[r2SCAN+rVV10] C4H6DyFO6 (C2/m) (remark: 4f levels left out): exfoliation energy = 39.2 meV/Å², exfoliation energy = 48 meV/atom, layer ionisation energy = 6.87 eV, layer electron affinity = 1.58 eV
[r2SCAN+rVV10] CaSeO4·2H2O (#15): exfoliation energy = 41.9 meV/Å², exfoliation energy = 58 meV/atom, layer ionisation energy = 7.04 eV, layer electron affinity = 1.96 eV, layer thickness between outermost nuclei = 6.98 Å
[r2SCAN+rVV10] Eu(NH3)2(BH4)2 (#60): exfoliation energy = 18.0 meV/Å², exfoliation energy = 25 meV/atom, layer ionisation energy = 1.81 eV, layer electron affinity = 0.73 eV, layer net moment = 7 μB per formula unit
[r2SCAN+U+rVV10] MgNiI4 (#10): exfoliation energy = 13.1 meV/Å², exfoliation energy = 62 meV/atom, layer ionisation energy = 6.36 eV
[r2SCAN+rVV10] KCl5 (#8): exfoliation energy = 10.6 meV/Å², exfoliation energy = 40 meV/atom, layer ionisation energy = 7.45 eV, layer electron affinity = 4.39 eV
[r2SCAN+rVV10] LiSrSeCl (#166): exfoliation energy = 14.0 meV/Å², exfoliation energy = 30 meV/atom, layer ionisation energy = 6.51 eV, layer electron affinity = 2.53 eV
[r2SCAN+rVV10] YHIBr (R3m): exfoliation energy = 14.3 meV/Å², exfoliation energy = 47 meV/atom, layer step in vacuum level = 0.19 eV
[r2SCAN+rVV10] GeOSe (#14): exfoliation energy = 13.0 meV/Å², exfoliation energy = 38 meV/atom, exfoliation energy from a better stacking = 13.5 meV/Å², layer ionisation energy = 6.56 eV
[r2SCAN+U+rVV10] FeWCl5 (C2/c): exfoliation energy = 13.1 meV/Å², exfoliation energy = 52 meV/atom, layer ionisation energy = 6.92 eV
[r2SCAN+rVV10] BaCaCuAl (#160): exfoliation energy = 36.9 meV/Å², exfoliation energy = 151 meV/atom, layer states at Fermi level = 0.47 per eV per atom, layer step in vacuum level = 0.11 eV, layer thickness between outermost nuclei = 3.93 Å
[r2SCAN+rVV10] PdSe2Cl2 (C2/m): exfoliation energy = 18.4 meV/Å², exfoliation energy = 64 meV/atom, layer ionisation energy = 6.61 eV, layer electron affinity = 6.29 eV
[r2SCAN+rVV10] Na2Pb2O3 (#12): exfoliation energy = 18.4 meV/Å², exfoliation energy = 49 meV/atom, exfoliation energy from a better stacking = 20.7 meV/Å²